[DD-r2SCAN] α-alumina (space group R-3c), interstitial hydrogen, total magnetic moment 1 μB for q = 0 and 0 μB for q = -1 (remark: one charge is never the lowest (negative U); such values missed their lab check): vertical optical emission energy, conduction band to defect, charge 0 before capture = 1.48 eV, Franck-Condon photoionization energy for electron release from charge -1 = 6.81 eV, vertical PL energy, valence band hole captured by the defect at q = -1 = 3.34 eV, Franck-Condon photoionization energy for hole release from charge 0 = 8.67 eV
[LAK with a full core hole on r2SCAN geometries] amorphous InGaZnO4 generated with a cooling rate of 3 K/ps, O atom (neighbours Ga at 1.86 Å (which has 4 O), Ga at 1.88 Å (4 O), Ga at 1.88 Å (4 O)), melt-quench model no. 3, without defects, 1 eV smearing, energy calibration from the experimental ZnO peak position (remark: not checked against measurements; a learned potential made the glass): O K-edge absorption cross section at the 1st of 2 peaks = 1.48 Mb, O K-edge XAS intensity at the top of peak 2 of 2 (as a cross section) = 1.17 Mb
[r2SCAN+rVV10] wurtzite AlN with Y on 25% of the cation sites, with the dopants filling adjacent basal planes in turn, stress-free, Al36Y12N48 cell (remark: the same calculation in HSE06 missed its lab check): calculated energy band gap (counting any defect levels) = 2.79 eV
[PBE0-D3(BJ)//ωB97X-D3(BJ)] gas-phase ion-pair process e⁻ + Mo(PF3)4 → Mo(PF3)3⁺ + PF3⁻ + e⁻ (remark: not checked against measurements): thermochemical reaction threshold ΔE(0 K) = 9.89 eV